Calculated properties

SrIn2Bi (Pmmn), (100) surface, 9.7 Å film by MS0 -> near-Fermi-level density of states (DOS, window half-width ≈ 0.2 eV) 0.338 states/eV per atom